- BaSrNi2O6 (P-6m2): DFT (PBEsol) volume per atom 12.3 A^3/atom